{"formula": "BaSrPdF6", "sg": "Aea2, no. 41", "xc": "r²SCAN", "B/G": 3.06, "longitudinal wave speed cL [km/s]": 4.39, "S-wave velocity VS [km/s]": 2.09, "Debye-averaged speed of sound [km/s]": 2.36, "Debye temperature [K]": 274, "minimum lattice thermal conductivity [W/m·K]": 0.73}
{"formula": "HfNiPdAl", "sg": "P-3m1, no. 164", "xc": "r²SCAN", "remark": "metallic, and in good metals electrons carry most of the heat", "B/G": 2.65, "longitudinal wave speed cL [km/s]": 5.02, "S-wave velocity VS [km/s]": 2.52, "Debye-averaged speed of sound [km/s]": 2.82, "Debye temperature [K]": 337, "minimum lattice thermal conductivity [W/m·K]": 0.90}
{"formula": "Hf5NbC5", "sg": "C2/m, no. 12", "xc": "r²SCAN", "remark": "metallic, and in good metals electrons carry most of the heat", "B/G": 1.42, "longitudinal wave speed cL [km/s]": 6.10, "S-wave velocity VS [km/s]": 3.68, "Debye-averaged speed of sound [km/s]": 4.07, "Debye temperature [K]": 511, "minimum lattice thermal conductivity [W/m·K]": 1.3}
{"formula": "C4H4BrN2O3Rb", "sg": "P2_1/c, no. 14", "xc": "r²SCAN+rVV10", "B/G": 1.92, "longitudinal wave speed cL [km/s]": 3.37, "S-wave velocity VS [km/s]": 1.87, "Debye-averaged speed of sound [km/s]": 2.08, "Debye temperature [K]": 264, "minimum lattice thermal conductivity [W/m·K]": 0.72}
{"formula": "ordered Hf0.5Zr1.5Ge", "sg": "Fmm2, no. 42", "xc": "r²SCAN", "remark": "metallic, and in good metals electrons carry most of the heat", "B/G": 1.39, "longitudinal wave speed cL [km/s]": 5.53, "S-wave velocity VS [km/s]": 3.35, "Debye-averaged speed of sound [km/s]": 3.70, "Debye temperature [K]": 407, "minimum lattice thermal conductivity [W/m·K]": 0.93}
{"formula": "Co5Si3", "sg": "P6_3/mcm, no. 193", "xc": "r²SCAN", "remark": "metallic, and in good metals electrons carry most of the heat", "B/G": 2.23, "longitudinal wave speed cL [km/s]": 6.62, "S-wave velocity VS [km/s]": 3.50, "Debye-averaged speed of sound [km/s]": 3.92, "Debye temperature [K]": 525, "minimum lattice thermal conductivity [W/m·K]": 1.5}
{"formula": "K2TiF6", "sg": "P6_3mc, no. 186", "xc": "r²SCAN", "B/G": 1.91, "longitudinal wave speed cL [km/s]": 3.96, "S-wave velocity VS [km/s]": 2.20, "Debye-averaged speed of sound [km/s]": 2.45, "Debye temperature [K]": 296, "minimum lattice thermal conductivity [W/m·K]": 0.77}
{"formula": "Ca2AuZnN", "sg": "P2_1/m, no. 11", "xc": "r²SCAN", "remark": "metallic, and in good metals electrons carry most of the heat", "B/G": 2.35, "longitudinal wave speed cL [km/s]": 3.98, "S-wave velocity VS [km/s]": 2.07, "Debye-averaged speed of sound [km/s]": 2.32, "Debye temperature [K]": 258, "minimum lattice thermal conductivity [W/m·K]": 0.63}
{"formula": "HfTiB3", "sg": "Cmcm", "xc": "r²SCAN", "remark": "metallic, and in good metals electrons carry most of the heat", "B/G": 1.13, "longitudinal wave speed cL [km/s]": 7.59, "S-wave velocity VS [km/s]": 4.83, "Debye-averaged speed of sound [km/s]": 5.31, "Debye temperature [K]": 727, "minimum lattice thermal conductivity [W/m·K]": 2.0}
{"formula": "MgCdZn2O4", "sg": "I-42m", "xc": "r²SCAN", "B/G": 3.75, "longitudinal wave speed cL [km/s]": 5.74, "S-wave velocity VS [km/s]": 2.55, "Debye-averaged speed of sound [km/s]": 2.87, "Debye temperature [K]": 366, "minimum lattice thermal conductivity [W/m·K]": 1.1}
{"formula": "MoP2O7", "sg": "P2_1, no. 4", "xc": "r²SCAN+U", "B/G": 1.85, "longitudinal wave speed cL [km/s]": 5.93, "S-wave velocity VS [km/s]": 3.33, "Debye-averaged speed of sound [km/s]": 3.70, "Debye temperature [K]": 460, "minimum lattice thermal conductivity [W/m·K]": 1.2}
{"formula": "YNbC2", "sg": "R-3m, no. 166", "xc": "r²SCAN", "remark": "metallic, and in good metals electrons carry most of the heat", "B/G": 1.37, "longitudinal wave speed cL [km/s]": 8.04, "S-wave velocity VS [km/s]": 4.89, "Debye-averaged speed of sound [km/s]": 5.40, "Debye temperature [K]": 679, "minimum lattice thermal conductivity [W/m·K]": 1.8}
{"formula": "Sr5Sb3O", "sg": "I4/mcm", "xc": "r²SCAN+rVV10", "B/G": 1.34, "longitudinal wave speed cL [km/s]": 3.97, "S-wave velocity VS [km/s]": 2.43, "Debye-averaged speed of sound [km/s]": 2.68, "Debye temperature [K]": 252, "minimum lattice thermal conductivity [W/m·K]": 0.49}
{"formula": "VMo3P2", "sg": "Immm, no. 71", "xc": "r²SCAN", "remark": "metallic, and in good metals electrons carry most of the heat", "B/G": 1.98, "longitudinal wave speed cL [km/s]": 7.15, "S-wave velocity VS [km/s]": 3.93, "Debye-averaged speed of sound [km/s]": 4.38, "Debye temperature [K]": 545, "minimum lattice thermal conductivity [W/m·K]": 1.5}
{"formula": "Sr2InAlO5", "sg": "Cmc2_1, no. 36", "xc": "r²SCAN", "B/G": 1.85, "longitudinal wave speed cL [km/s]": 5.15, "S-wave velocity VS [km/s]": 2.89, "Debye-averaged speed of sound [km/s]": 3.21, "Debye temperature [K]": 399, "minimum lattice thermal conductivity [W/m·K]": 1.1}
{"formula": "Rb2PdH4", "sg": "P42/mnm", "xc": "r²SCAN", "B/G": 2.18, "longitudinal wave speed cL [km/s]": 2.70, "S-wave velocity VS [km/s]": 1.44, "Debye-averaged speed of sound [km/s]": 1.61, "Debye temperature [K]": 174, "minimum lattice thermal conductivity [W/m·K]": 0.41}
{"formula": "HgCdAsBr", "sg": "Pmma, no. 51", "xc": "r²SCAN+rVV10", "B/G": 2.89, "longitudinal wave speed cL [km/s]": 2.48, "S-wave velocity VS [km/s]": 1.21, "Debye-averaged speed of sound [km/s]": 1.36, "Debye temperature [K]": 129, "minimum lattice thermal conductivity [W/m·K]": 0.28}
{"formula": "RuSeS", "sg": "P213", "xc": "r²SCAN", "B/G": 1.42, "longitudinal wave speed cL [km/s]": 6.64, "S-wave velocity VS [km/s]": 4.00, "Debye-averaged speed of sound [km/s]": 4.43, "Debye temperature [K]": 520, "minimum lattice thermal conductivity [W/m·K]": 1.3}
{"formula": "Y5MgAu6", "sg": "Immm, no. 71", "xc": "r²SCAN", "remark": "metallic, and in good metals electrons carry most of the heat", "B/G": 3.02, "longitudinal wave speed cL [km/s]": 3.45, "S-wave velocity VS [km/s]": 1.65, "Debye-averaged speed of sound [km/s]": 1.86, "Debye temperature [K]": 197, "minimum lattice thermal conductivity [W/m·K]": 0.47}
{"formula": "Sc2Ti2SbAs", "sg": "I4mm, no. 107", "xc": "r²SCAN", "remark": "metallic, and in good metals electrons carry most of the heat", "B/G": 1.63, "longitudinal wave speed cL [km/s]": 5.82, "S-wave velocity VS [km/s]": 3.38, "Debye-averaged speed of sound [km/s]": 3.75, "Debye temperature [K]": 415, "minimum lattice thermal conductivity [W/m·K]": 0.97}
{"formula": "Sb3Se4", "sg": "C2/m, no. 12", "xc": "r²SCAN+rVV10", "remark": "metallic, and in good metals electrons carry most of the heat", "B/G": 4.01, "longitudinal wave speed cL [km/s]": 2.95, "S-wave velocity VS [km/s]": 1.28, "Debye-averaged speed of sound [km/s]": 1.44, "Debye temperature [K]": 140, "minimum lattice thermal conductivity [W/m·K]": 0.32}
{"formula": "ScFeAl5", "sg": "P4/mmm, no. 123", "xc": "r²SCAN", "remark": "metallic, and in good metals electrons carry most of the heat", "B/G": 1.31, "longitudinal wave speed cL [km/s]": 7.57, "S-wave velocity VS [km/s]": 4.65, "Debye-averaged speed of sound [km/s]": 5.13, "Debye temperature [K]": 603, "minimum lattice thermal conductivity [W/m·K]": 1.5}
{"formula": "YIrSi2", "sg": "Cmcm", "xc": "r²SCAN", "remark": "metallic, and in good metals electrons carry most of the heat", "B/G": 3.14, "longitudinal wave speed cL [km/s]": 5.08, "S-wave velocity VS [km/s]": 2.40, "Debye-averaged speed of sound [km/s]": 2.70, "Debye temperature [K]": 307, "minimum lattice thermal conductivity [W/m·K]": 0.80}
{"formula": "C3H5CdNO2S", "sg": "P2_12_12_1, no. 19", "xc": "r²SCAN+rVV10", "B/G": 1.94, "longitudinal wave speed cL [km/s]": 4.47, "S-wave velocity VS [km/s]": 2.47, "Debye-averaged speed of sound [km/s]": 2.75, "Debye temperature [K]": 385, "minimum lattice thermal conductivity [W/m·K]": 1.2}